Computed values

We ran PBEsol on Lu2CoTiO6 [Fm-3m, cubic] and found that its formation energy is -2.52 eV per atom. We ran rev-vdW-DF2 on SnBiSbSe4 [R3m] and found that its formation energy is -0.15 eV per atom. We ran PBEsol on WPtS2Te2 [Cm] and found that its formation energy is -0.32 eV per atom. When AgAlSi2N4 [I-4, tetragonal] is calculated with PET-OMAD-S+D3(BJ) (machine-learned potential), the formation energy is -0.97 eV per atom. When Al3As2Sb [I-4m2, tetragonal] is calculated with PBEsol, the formation energy is -0.30 eV per atom. When GeS [P6_3/mmc, hexagonal] is calculated with rev-vdW-DF2, the formation energy is -0.26 eV per atom. When GeS (orthorhombic, Pnma) is measured, the formation enthalpy is -69 kJ/mol. We ran AM05 on Mo6SnAs [Pm-3, cubic] (remark: doubtful: it includes the strain energy of another functional's geometry) and found that its formation energy is 0.03 eV per atom. When TiNbSiGe [Pmm2, orthorhombic] is calculated with PBE (remark: doubtful: it includes the strain energy of another functional's geometry), the formation energy is -0.40 eV per atom.